Calculated properties

r²SCAN+rVV10 gives MgHgS₂ (space group No. 122) a modulus of rigidity of 17 GPa and an elastic modulus of 46 GPa. r2SCAN gives ScNbN2 (space group P63/mmc) a modulus of rigidity of 203 GPa and an elastic modulus of 491 GPa. HSE06 gives NaAlSnP₂ (space group No. 156) a theoretical energy gap of 1.60 eV. r2SCAN gives Sr₂CaZn₂ (space group No. 139) a net magnetization of 0.00 μB/atom.